Q: What does r²SCAN+rVV10 give for a surface Si atom (bonded to 4 N, and to N of the adsorbate; 1.5 Å below the adsorbate-free surface's top heavy atom) beside intact adsorbed aniline on amorphous Si3N4 slab with 4.3 F/nm² and 4.3 NH/nm² on its surface (adsorbate coverage of 0.86 per nm²) (remark: one small patch, and a learned potential made the glass; the surface is metastable, as it has a lower form)?
A: The length of the shortest silicon–nitrogen bond is 1.74 angstrom, the maximum bond distance r_max(Si–N) is 1.86 angstrom and the silicon–nitrogen bond distance to the adsorbate is 2.12 angstrom.

Task: estimate the rev-vdW-DF2 result for Al(CH3)Cl adsorbed on the Al/Ru-terminated RuAl(110) surface (remark: this method missed its lab check).
Answer: reaction energy to form it from solid aluminum and gaseous CH4, HCl and H2 -2.27 eV

Q: What does LAK on r²SCAN geometries give for an In atom (with a share of the trapped electrons; neighbours O at 2.16, 2.21, 2.39 and 2.52 Å; nearest metal In at 3.09 Å; 2.83 Å from the defect) at interstitial H (charge -1; as a hydroxyl; nearest metals In at 2.5 Å, Ga at 2.7 Å, In at 2.8 Å, In at 2.8 Å and Ga at 2.9 Å) in amorphous ternary oxide containing indium and gallium in a mole ratio of 2 to 1 (remark: such values missed their lab check, which had only other elements; a learned potential made the glass; it may ionize in a larger cell; metals trap two of the electrons, and in HSE06 such forms are almost never as stable as charge +1; includes a lasting rearrangement of the glass)?
A: The C_Q(¹¹⁵In) is -331 MHz and the electric field gradient asymmetry parameter is 0.43.

Task: estimate the optB86b-vdW on r²SCAN geometries result for vacancy-mediated Ca diffusion in Ni2Si (dinickel silicide) (space group Pnma, no. 62) (at a Ni lattice site with a paired Ni vacancy, cell axes ordered b < a < c) (remark: not checked against measurements).
Answer: impurity–vacancy binding energy (positive if attractive) 0.46 eV

Q: What does r²SCAN+rVV10 give for the removal of one surface atom as CH4(g) on initially clean, unterminated 4H-SiC(11-20) after adsorbing 7.5 nm⁻² of H (in-plane supercell area: 1.07 nm2) (remark: not checked against measurements; an upper bound)?
A: The ΔE_rem (minimum over sites found, any ligands supplied by the surface) is 4.88 eV.

Q: What does HSE06 ΔSCF on r²SCAN+rVV10 geometries give for a C atom (in C9H17N2Zr; bonded to H, 2 C and Zr; one of 5 alike) of the adsorbed product of the step O-H* + ZrCp(NMe2)3 → O-Zr(C5H5)(NMe2)2* + HNMe2 on hydroxylated m-HfO2(001) slab with 7.6 bridge-bonded OH per nm² of surface (adsorbate coverage of 0.95 per nm²) (remark: its lab check passed, but had no case like this; the product may have lower forms)?
A: The C 1s binding energy (referenced to the vacuum level of the adsorbate-free surface, calibrated to one measured line) is 289.93 eV.

Task: estimate the DFT-r2SCAN result for Zr segregating to the (21-31) twin boundary of hexagonal close-packed Ru (replacing Ru at the most compressed boundary site, coverage of one solute atom per 0.93 nm²) (remark: this method missed its lab check).
Answer: solute binding energy relative to a substitutional site in bulk Ru, negative if bound 0.23 eV

Task: estimate the HSE06 ΔSCF on r²SCAN geometries result for a Zn atom (with a share of the trapped electrons; neighbours O at 1.94, 1.99 and 1.99 Å; nearest metal In at 2.58 Å; 2.2 Å from the defect) at an O vacancy with one H 2.7 Å away (charge -1; as H on metal; the missing O was bonded to 1 In and 3 Zn; the metals nearest to the vacant site are In at 1.4 Å, Zn at 2.2 Å, Zn at 2.4 Å, Zn at 3.0 Å and In at 3.2 Å) in amorphous InGaZnO4 (remark: not checked against measurements; a learned potential made the glass; metals trap two of the electrons, and in HSE06 such forms are almost never as stable as charge +1; includes a lasting rearrangement of the glass; without the cell's charged background, about 0.2 eV higher per unit of positive charge).
Answer: Zn 2p core-level shift (CLS) from the mean Zn binding energy in the pristine film -0.58 eV

Task: estimate the r²SCAN+rVV10 result for the etch step (*O)3Si(NH2) + HCl(g) → (*O)3SiCl + NH3(g) (HCl replacing NH2) on α-SiO2 (cristobalite) (101) functionalized with 4.9 NH2 groups per nm² (lateral cell size: 1.63 nm²) (remark: not checked against measurements; a proton is already shared or passed in the adsorbed state; the surface is metastable, as it has a lower form).
Answer: energy of adsorption before reaction (negative = favourable) -0.78 eV

Q: What does DFT-PBEsol give for interstitial N at the metastable form of the coincidence interface of Si-terminated NiSi2(111) with N-terminated TiN(111) (A = 0.88 nm² per solute, coincidence lattice of 7:12 surface meshes, azimuthal rotation 10.9°, TiN strained by -2.8% and -2.8%) (remark: the same calculation in r2SCAN missed its lab check; an idealized interface, with no sites tried inside the TiN; the clean interface may be only metastable; the fracture surfaces are metastable; the conductor would break within itself first)?
A: The solute-induced change in the work of separation per solute atom in the Rice-Wang model, solute on the NiSi2 side after fracture (negative = embrittling) is -0.39 eV.

Q: What does HSE06 on r²SCAN geometries give for an O atom (bonded to 3 Ga; 2.57 Å from the defect) at interstitial H (charge -1; as H on metal; nearest metals Ga at 1.5 Å, Zn at 2.1 Å, Ga at 2.7 Å, Zn at 2.9 Å and Ga at 3.1 Å) in amorphous ternary oxide containing gallium and zinc in a mole ratio of 1 to 1 (remark: such values missed their lab check; a learned potential made the glass; usually not the lowest form at this charge)?
A: The ¹⁷O quadrupolar coupling constant C_Q is 5.67 MHz.

Task: estimate the HSE06 on r²SCAN geometries result for an O atom (bonded to 4 Zn; 2.77 Å from the defect) at an O vacancy holding one H (charge +1; as H on metal; the missing O was bonded to 1 Ga and 3 Zn; nearest metals Ga at 1.7 Å, Zn at 2.2 Å, Zn at 2.3 Å, Zn at 2.6 Å and Zn at 3.4 Å) in amorphous ternary oxide containing gallium and zinc in a mole ratio of 1 to 2 (remark: such values missed their lab check; a learned potential made the glass).
Answer: ¹⁷O quadrupolar coupling constant C_Q -1.84 MHz

Q: What does r²SCAN+rVV10 give for the etch step (*Si)GeCl3 + HF(g) + H2O(g) → *SiH + GeCl3F(g) + H2O(g) (HF breaking the last Ge-Si back bond, with H2O as the proton's relay) on H-Si(111) surface with each top Si atom singly terminated (lateral cell size: 1.15 nm²) (remark: not checked against measurements)?
A: The coadsorption energy E_coads of both reactant molecules (negative = bound) is -0.86 eV, the reaction energy ΔEr (free reactants → free products) is 0.27 eV, the reaction energy from separated reactants to adsorbed products is -0.23 eV and the desorption energy E_des of both gas-phase products is 0.50 eV.

Q: What does r²SCAN+rVV10 give for a silicon dangling bond with one oxygen and two silicon neighbors close to the interface of a HfO2/SiO2 bilayer on Si(001) (model 2) (0.5 Å into the Si from interface 1, the upper (001) face of Si against SiO2, total charge 0, reaction: Si• + HF → Si-F + H) (remark: one path at one site in one model; the released atom ends up bonded, not free; the reactants have a lower arrangement; not checked against measurements)?
A: The EIS − E(DB⁰) − E(HF, gas) is -0.43 eV.

Task: estimate the DFT-HSE06 result for a complex of a C-for-O substitution and a C-for-O substitution in monoclinic zirconia (space group P21/c, no. 14) (charge +1, spin 1/2, on the O site with 3 Zr at a mean 2.09 Å and the O site with 3 Zr at a mean 2.09 Å, about C1 symmetry, nucleus: O with 4 Zr at 2.13 to 2.34 Å, 2.74 Å from the atom with the most spin).
Answer: oxygen-17 hyperfine interaction tensor eigenvalue closest to zero -3.28 MHz, principal component of A(¹⁷O) with the second-largest magnitude -3.31 MHz, ¹⁷O A-tensor eigenvalue of largest magnitude -9.09 MHz and core-polarisation term of the isotropic ¹⁷O HFCC 1.26 MHz

Q: What does HISS give for a complex of a Si-for-Al substitution and a N vacancy defect in wurtzite aluminum nitride (space group P63mc, no. 186) (net magnetization 0 μB (q = 0), 1 μB (q = -1)) (remark: such values missed their lab check)?
A: The vertical optical emission energy, conduction band to defect, charge 0 before capture is 0.42 eV, the vertical photoionization energy for electron emission from charge state -1 is 2.16 eV, the vertical emission energy for recombination of a valence band hole with the defect in charge state -1 is 4.45 eV and the vertical photoionisation energy for hole release from charge state 0 is 6.20 eV.